Compound & Symmetry & Case & Functional & Remark & Result \\
\hline
substrate-free HfO$_2$ film 8 cation layers thick, cut parallel to the (110) plane of the monoclinic P21/c crystal & - & uncapped, biaxial strain: +1.5% & r2SCAN on r2SCAN+rVV10 geometries & not checked against measurements & surface energy σ (mean of both faces, relative to the equally strained crystal) 1.61 J/m2; energy with respect to strain-free monoclinic bulk (P21/c) 500.2 meV per cation; ΔE$_{bulk}$ of the parent crystal at the same strain vs. the strain-free m-phase (P21/c) 9.9 meV per cation; vacuum-level difference ΔE$_{vac}$ between the two sides (absolute value) 0.00 eV \\
HF-assisted hydrolysis of the Si–N bond in the silicon nitride cluster model Si(NH$_2$)$_2$F-NHSiH$_3$ in aqueous solution & - & with 3 extra explicit water molecules and 1 M etchant, via an associative route & ωB97M-V/SMD//B3LYP-D4 & this method missed its lab check; the change with temperature is unreliable; ωB97M-V's Si-N barriers are far below those from measured etch rates & Gibbs energy of activation at 80 °C taken as the largest increase from the reactants or any preceding minimum 39.7 kJ mol⁻¹; log10 of the pseudo-first-order Eyring rate constant per bond in s⁻¹ at 80 °C and 1 mol/L etchant 7.0 \\
MoO$_2$Br$_2$* → MoO$_2$Br* + Br* on O-precovered, Si-terminated tetragonal MoSi$_2$(112) (12.1 O/nm²) & - & supercell area of 1.24 nm² & harmonic transition-state theory on RPBE//rev-vdW-DF2 & the layer has a lower arrangement that the search missed; the surface itself rearranges; the layer rearranges into a higher form than its reference, and a lower one may exist; may include a further rebuilding of the surface & log₁₀ of the reaction probability per gas-surface collision at 300 °C, without blocking by the layer -29.2 \\
α-quartz SiO2 & P3221 & As on Si's site next to C on O's site, charge 0, spin 1/2, about C1 symmetry, nucleus: C with 1 O at 1.35 Å, 1 Si at 1.85 Å and 1 As at 1.89 Å, part of the defect and with the most spin & r2SCAN on HSE06 geometries & - & spin density integrated over the atom's Voronoi cell 0.721 electrons \\
amorphous 1:3:2 indium-gallium-zinc oxide & - & O atom (neighbours Ga at 1.82 Å (which has 3 O), Ga at 1.87 Å (4 O), Ga at 1.98 Å (4 O); 2.84 Å from the defect) at an O vacancy holding one H (charge +1; as H on metal; the missing O was bonded to 2 Ga and 1 Zn; nearest metals Ga at 2.0 Å, Ga at 2.0 Å, Zn at 2.9 Å, Ga at 3.2 Å and Ga at 3.3 Å) & r2SCAN ΔSCF & not checked against measurements; a learned potential made the glass; without the cell's charged background, about 0.2 eV higher per unit of positive charge & O 1s chemical shift in binding energy, referenced to the average of all O sites in the defect-free film 0.66 eV \\
zinc-blende InAs & F$\bar{4}$3m & lithium in an interstitial position, [defect] = 1×10²⁰ cm⁻³, q = +1, ignoring scattering from mobile carriers & r2SCAN + T-matrix and Boltzmann transport & this method missed its lab check on dopants that give free carriers; the defect's scattering is probably a little low; the host's gap nearly or wholly closes in this functional & defect contribution to the mean phonon scattering rate at 0.5 THz 0.023 ns⁻¹; defect contribution to the mean phonon scattering rate at 1 THz 0.79 ns⁻¹; defect contribution to the mean phonon scattering rate at 1.5 THz 17 ns⁻¹; defect contribution to the mean phonon scattering rate at 2 THz 40 ns⁻¹ \\
hydrogen-terminated silicon (111) surface with one H on each topmost atom & - & recoil ejection of SiH from the surface, center-of-mass impulse on SiH along the outward normal, with its Si atom 1.50 Å below the highest atom and 3 Si-Si bonds to the substrate, cell area 1.15 nm², T = 0 K & r2SCAN molecular dynamics & this method missed its lab check on differences between elements' cohesive energies & threshold recoil energy 8.51 eV; threshold recoil energy divided by the unrelaxed removal energy 1.22 \\
Pca2₁ Hf$_{0.5}$Zr$_{0.5}$O$_2$ with 3.12% Gd on cation sites and 1.56% F on anion sites & - & no applied stress, one SQS realization with cell contents Zr$_{16}$Hf$_{15}$GdO$_{63}$F & DFT-LDA & not checked against measurements & arithmetic mean of the Voigt and Reuss bulk moduli 229 GPa; isotropic aggregate shear modulus, (G$_V$ + G$_R$)/2 112 GPa \\
amorphous InGaZnO4 of low density (5.24 g/cm³) & - & O atom (bonded to 4 In; 3.41 Å from the defect) at interstitial H (charge +1; as a hydroxyl; nearest metals In at 2.6 Å, In at 2.6 Å, In at 2.9 Å, Ga at 3.1 Å and In at 3.1 Å) & r2SCAN meta-GGA & not checked against measurements; a learned potential made the glass; without the cell's charged background, about 0.2 eV higher per unit of positive charge; with the core hole its sign may differ & O 1s binding energy shift in the initial-state approximation, relative to the O mean in the pristine film 0.58 eV; initial-state contribution to the O 1s binding energy shift, referenced to the same atom with no defect present 0.25 eV \\
clean TiN(100) surface after uptake of 5.6 F atoms/nm² & - & removal of one surface atom as TiF4(g), 0.71 nm² supercell & RPBE//r2SCAN+rVV10 & not checked against measurements; an upper bound & energy cost of removal at the easiest site found, with any ligands abstracted from the surface 2.82 eV \\
gaseous GaMe2(AsH3)⁻ & - & singlet, anion of: (arsine)dimethylgallium & ωB97X-D3(BJ) & - & centre-to-ligand Ga–C distance 2.085 Å; Ga–As distance 2.802 Å; angle As-Ga-C 100 degrees; bond angle ∠(C–Ga–C) 98 degrees \\
molecular O$_2$ trapped interstitially in an amorphous In/Ga/Zn oxide, In:Ga:Zn = 2:1:3 & - & charge 0, as a triplet O2 molecule, with O bonded to Zn at 2.39 Å, and O bonded to Zn at 2.20 Å, Zn at 2.35 Å & r2SCAN meta-GGA & a learned potential made the glass & O–O bond length 1.232 Å; highest harmonic vibrational frequency of the defect atoms (host fixed) 1381 cm⁻¹; average Bader charge of those O atoms -0.13 e \\
bare Ru(0001) & - & reaction Ru(chd)(CO)3 → C9H7O3Ru* + H* (by C-H scission; Ru(chd)(CO)3 = tricarbonyl(1,3-cyclohexadiene)ruthenium) at a full inhibitor layer of 3-hexyne (bound by hexyne → C6H9* + ½ H2; 3.2 per nm²), less one molecule per cell,, 1.57 nm² cell, gas at 10 Pa & transition-state theory on rev-vdW-DF2//r2SCAN+rVV10 & not checked against measurements; with estimated vibrations & log10 k$_{fwd}$ (k$_{fwd}$ in s⁻¹, adsorbed reactant) at 250 °C -1.8 \\
gas-phase ion-pair formation e⁻ + GaF3(thf) → GaF3⁻ + THF⁺ + e⁻ & - & thf: tetrahydrofuran & PBE0-D3(BJ)//ωB97X-D3(BJ) & not checked against measurements & thermochemical onset at 0 K 8.55 eV \\
Si-C cleavage by HF(aq) in SiF$_3$-CH$_2$SiH$_3$ (cluster model for SiC or SiCO) & - & with 3 extra explicit water molecules and 1 M etchant, via an associative route & DLPNO-CCSD(T)/CBS//B3LYP-D4 plus ωB97M-V/SMD solvation & this method missed its lab check; the change with temperature is unreliable & log10 of the pseudo-first-order Eyring rate constant per bond in s⁻¹ at 80 °C and 1 mol/L etchant -11.1 \\
adsorbed layer of I atoms on Ni/Si-terminated NiSi(111) & - & supercell area of 1.16 nm² & rev-vdW-DF2 & not checked against measurements & E$_{form}$ per adsorbate (mean, 6.0 nm⁻², I2(g) reference) -1.32 eV; E$_{form}$ per adsorbate (mean, 6.9 nm⁻², I2(g) reference) -1.21 eV; E$_{form}$ per adsorbate (mean, 7.8 nm⁻², I2(g) reference) -1.10 eV \\
orthorhombic Ni$_2$Si & Pnma & Ni-rich by 0.2 at.% & r2SCAN + transition-state theory with r2SCAN vibrations & this method missed its lab check on diffusion in compounds; a lower path may exist & local Arrhenius slope −k$_B$ ∂ln D/∂(1/T) at 300 °C for net-transport, non-tracer D of whole formula units along b 2.12 eV; log10 D$_b$ of whole formula units (D$_b$ in cm²/s, net transport along b, not tracer) at 100 °C -30.4; log10 D$_b$ of whole formula units (D$_b$ in cm²/s, net transport along b, not tracer) at 300 °C -20.3; log10 D$_b$ of whole formula units (D$_b$ in cm²/s, net transport along b, not tracer) at 400 °C -17.6; pre-exponential factor of the net-transport (non-tracer) diffusion coefficient of whole formula units along the b axis 0.02 cm²/s; ΔV* of the net-transport diffusivity of whole formula units (not tracer), along b 0.85 atomic volumes \\
the reaction Mo(C6H6)2* + O* → Mo(cyclo[CCHCHCHCHCH])(C6H6)* + OH* on Mo(110) & - & - & harmonic transition-state theory on optB88-vdW//rev-vdW-DF2 & the same calculation in rev-vdW-DF2 missed its lab check on barriers & log10 of the site-normalized forward rate constant in s⁻¹ at unit coverages, 200 °C -1.1; log10 of the site-normalized forward rate constant in s⁻¹ at unit coverages, 300 °C 1.3; log10 of the site-normalized forward rate constant in s⁻¹ at unit coverages, 400 °C 3.0; log10 of the reverse rate coefficient in s⁻¹ per surface site at 300 °C, for unit coverages of the reacting species -19.1 \\
isolated neutral Cr–Pt atom pair & - & lowest electronic state identified & scalar-relativistic r2SCAN & - & highest occupied molecular orbital (HOMO) energy at r = 1.3 Å -2.86 eV; highest occupied molecular orbital (HOMO) energy at r = 1.4 Å -2.98 eV; highest occupied molecular orbital (HOMO) energy at r = 1.5 Å -3.60 eV; highest occupied molecular orbital (HOMO) energy at r = 1.6 Å -3.93 eV; highest occupied molecular orbital (HOMO) energy at r = 1.8 Å -4.25 eV; highest occupied molecular orbital (HOMO) energy at r = 2 Å -4.40 eV \\
YPdPb & P-62m & r2SCAN structure & r2SCAN with spin–orbit coupling + Boltzmann transport with a constant mean free path & the same calculation in r2SCAN missed its lab check; so anisotropic that a polycrystal's value can lie far from the mean & apparent carrier conc. n$_{Hall}$ at 295 K (from magnitude of avg. R$_H$) 1.11 ×10²² cm⁻³; Hall mobility per nanometre of carrier mean free path (T = 295 K) 2.02 cm2/V·s \\
amorphous 2:1:1 indium-gallium-zinc oxide & - & O atom (neighbours Zn at 1.89 Å (which has 4 O), Zn at 1.96 Å (4 O), In at 2.09 Å (5 O), Zn at 2.19 Å (5 O); 2.5 Å from the defect) at an O vacancy (charge +2; the missing O was bonded to 3 In and 1 Zn; nearest metals In at 2.1 Å, In at 2.4 Å, Zn at 2.5 Å, In at 2.8 Å and Zn at 3.1 Å) & r2SCAN meta-GGA & such values missed their lab check; a learned potential made the glass; includes a lasting rearrangement of the glass & ¹⁷O NMR quadrupolar coupling parameter C_Q 2.85 MHz; quadrupolar asymmetry parameter η$_Q$ 0.65 \\
tetragonal WSi$_2$ & I4/mmm & substitutional copper impurity at the tungsten site & r2SCAN meta-GGA & - & partial charge on copper from Bader analysis 0.07 e; magnetic moment on the Cu atom 0.0 μ_B; defect relaxation volume 0.5 Å^3; minimum Cu-Si distance 2.60 Å; minimum Cu-W distance 3.20 Å \\
gas-phase reaction Lu(OEt)3 → LuH(OEt)2 + MeCHO & - & - & PBE0-D3(BJ) & not checked against measurements & ΔrH(298 K) 232.2 kJ mol⁻¹; ΔS$_{rxn}$ at 298 K and 1 bar 159 J/(mol K) \\
boron-doped wurtzite Al$_{0.67}$Sc$_{0.33}$N (12.5% of cation sites) & - & no applied stress, one SQS realization with cell contents Al$_{26}$Sc$_{16}$B$_6$N$_{48}$ & r2SCAN+rVV10 & - & average Bader charge of Al 2.49 e; average Bader charge of Sc 1.89 e; average Bader charge of B 2.25 e; average Bader charge of N -2.26 e \\